With rev-vdW-DF2, we obtain for the transition state for diffusion of P into the Si-terminated tetragonal WSi2(112) surface (1.2 P atoms/nm², between its most stable site up to 2.15 Å deep and that 2.15 to 4.3 Å deep) (remark: the saddle leads to a state with a displaced host atom) a signed vertical distance of P above the clean slab's top atoms of -4.03 Å, a d_min(P–Si) of 2.10 Å, a d_min(P–W) of 2.19 Å and a net charge on phosphorus (Bader partitioning) of -1.32 e. Calculations on the gas-phase ligand exchange PtH2(CH3)Cp + BH3 → PtH3Cp + BH2CH3 with CCSD(T)//ωB97X-D3(BJ) (remark: not checked against measurements) yield a ΔrH(298 K) of -76.9 kJ mol⁻¹. With r2SCAN+rVV10, we obtain for the etch step (*Ge)(*Si)GeCl2 + Cl(g) → (*Ge)GeCl3 + *Si• (Cl• breaking the Ge-Si back bond, from the Ge side; once the site has reacted with 1 Cl2) on (100)-(2×1) Si₀.₅Ge₀.₅ with one Cl on each dimer atom (at a site where one Ge atom starts bonded to Cl at 2.18, Cl at 2.27, Si at 2.44, Ge at 2.53 Å, 1.22 nm² cell) (remark: includes the strain of a crowded layer; one random arrangement of the alloy; the saddle may be that of another motion; without the halogen atom's spin-orbit coupling) a difference in zero-point vibrational energy between the transition state and the separated reactants of 0.01 eV. With r²SCAN, we obtain for heavily doped InSb (F-43m) with 3.12% substitution of Sb by Ge ([Ge] = 4.5×10²⁰ cm⁻³) (periodic array of neutral dopants, at the undoped r2SCAN+rVV10 lattice, no spin-orbit coupling) (remark: not checked against measurements) a band velocity renormalization v/v_undoped at the Fermi surface (corrected for Brillouin-zone folding) of 1, a spectral weight of the unfolded band at the Fermi surface of 98 %, a Ge-derived fraction of the band at the Fermi level EF of 2.8 % and a replaced-atom character of the undoped band at the Fermi surface of 2.5 %. With r2SCAN ΔSCF on r2SCAN+rVV10 geometries, we obtain for a Cl atom (bonded to Si) of intact adsorbed Si(nPr)Cl3 on hydroxylated anatase TiO2(001), with 4.7 terminal OH per nm² (coverage 0.78 per nm²) (remark: its lab check passed, but had no case like this; the real surface's full reconstruction is left out) a Cl 2p3/2 binding energy (referenced to the vacuum level of the adsorbate-free surface, calibrated to one measured line) of 204.82 eV. Calculations on scission of surface-bound CHCHCCHCHCO into surface-bound CHCHCCHCH and CO on Rh(100) with harmonic transition-state theory on r2SCAN+rVV10//rev-vdW-DF2 (remark: the same calculation in rev-vdW-DF2 missed its lab check on barriers) yield a lg(k_fwd/s⁻¹) at 200 °C of 7.5, a lg(k_fwd/s⁻¹) at 300 °C of 8.7, a lg(k_fwd/s⁻¹) at 400 °C of 9.5 and a common logarithm of the rate constant of the back reaction in s⁻¹ per site, at 300 °C and unit coverages of 2.0. Calculations on the gas-phase formation of InHCl₂ and SiCl(CH₃)₃ from InCl₃ and SiH(CH₃)₃ via ligand exchange with PBE0-D3(BJ)//ωB97X-D3(BJ) (remark: not checked against measurements) yield an enthalpic barrier at 298 K from infinitely separated reactants along the singlet reaction path of 39.8 kJ mol⁻¹. Calculations on an O atom (bonded to 2 Ga and 1 Zn; 3.43 Å from the defect) at an O vacancy with one H 2.7 Å away (charge -1; as H on metal; the missing O was bonded to 1 In and 2 Zn; the metals nearest to the vacant site are Zn at 1.2 Å, Zn at 1.8 Å, In at 2.3 Å, Ga at 2.9 Å and Ga at 2.9 Å) in InGaZnO₄ with an amorphous structure with HSE06 on r2SCAN geometries (remark: such values missed their lab check; a learned potential made the glass; metals trap two of the electrons, and in HSE06 such forms are almost never as stable as charge +1) yield a NQCC C_Q for ¹⁷O of 5.88 MHz. Calculations on the aqueous reaction SiF₃-NHSiH₃ + H₃PO₄ + H₃O⁺ (Si–N cleavage, silicon nitride cluster model) (3 further explicit waters, etchant at 1 mol/L, its parts already together, associative path) with r2SCAN-D4/SMD//B3LYP-D4 (remark: this method missed its lab check) yield a relative Gibbs energy of the pre-reactive complex (25 °C, separated reactants as zero) of 36.5 kJ mol⁻¹, a ΔG of the first intermediate (adduct) vs. separated reactants at 25 °C of 24.7 kJ mol⁻¹, a Gibbs free energy change from the isolated reactants to the second transition state (hydrogen transfer) at 25 °C of 33.0 kJ mol⁻¹, a ΔG(IM2) relative to isolated reactants (adduct, T = 25 °C) of -7.3 kJ mol⁻¹, a Gibbs free energy of TS3 (Si–O bond formation with H transfer) relative to the separated reactants at 25 °C of 5.2 kJ mol⁻¹ and a Gibbs free energy change for forming the third intermediate (adduct) from the isolated reactants at 25 °C of -30.2 kJ mol⁻¹. With r2SCAN+rVV10, we obtain for the P21/c monoclinic phase of Hf₀.₇₅Zr₀.₂₅O₂ with Ti dopants occupying 3.12% of cation sites (stress-free, one quasi-random Hf23Zr8TiO64 cell) an effective number of nearest neighbors of O of 3.4 and an average length of bonds to O of 2.126 Å. With HSEsol, we obtain for the Mg_Si–Mg_Si pair in alpha-quartz silicon(IV) oxide in P3₂21, No. 154 (in its lowest form at each charge) (remark: depends on the cell's size; not checked against measurements) a relaxation volume for q = -1, EF at the VBM of 32.5 Å³ and a relaxation volume at charge -1, Fermi level at the bottom of the conduction band of 15.8 Å³. Calculations on Ru(dmbd)(CO)3 adsorbed on Ru(10-15) precovered with 1.2 dmbd per nm² (1.69 nm² cell, dmbd: 2,3-dimethylbutadiene) with r2SCAN+rVV10//rev-vdW-DF2 (remark: the same calculation in rev-vdW-DF2 missed its lab check on clean surfaces; an adsorbed state may be short-lived) yield an adsorption energy ΔE_ads (exothermic negative) of -4.76 eV.